r²SCAN predicts that monoclinic Ti2CeO6 (C2/c, no. 15) has a max. phonon frequency of 776 cm^-1, a maximum longitudinal phonon frequency at the Gamma point of 776 cm^-1, an arithmetic mean of the phonon frequencies of 356 cm^-1, a Debye temperature from the mean phonon frequency of 684 K, a largest frequency gap in the phonon band structure of 39 cm^-1 and a vibrational energy at 0 K of 66.3 meV per atom.
r2SCAN+rVV10 gives cubic Rb2SeCl6 (Fm-3m, no. 225) a max. phonon frequency of 323 cm^-1, a maximum longitudinal phonon frequency at the Gamma point of 321 cm^-1, an arithmetic mean of the phonon frequencies of 135 cm^-1, a Debye temperature from the mean phonon frequency of 260 K, a largest frequency gap in the phonon band structure of 73 cm^-1 and a vibrational energy at 0 K of 25.2 meV per atom.
r²SCAN gives hexagonal ThK2F6 (P-62m, no. 189) a max. phonon frequency of 458 cm^-1, an arithmetic mean of the phonon frequencies of 217 cm^-1, a Debye temperature from the mean phonon frequency of 416 K, a largest frequency gap in the phonon band structure of 0 cm^-1, a vibrational energy at 0 K of 40.3 meV per atom and a mass-specific isochoric heat capacity at 298 K of 0.476 J/(g K).
r²SCAN predicts that orthorhombic Cu2SiS3 (Fdd2, no. 43) has a max. phonon frequency of 582 cm^-1, a maximum longitudinal phonon frequency at the Gamma point of 582 cm^-1, an arithmetic mean of the phonon frequencies of 242 cm^-1, a Debye temperature from the mean phonon frequency of 464 K, a largest frequency gap in the phonon band structure of 48 cm^-1 and a vibrational energy at 0 K of 45.0 meV per atom.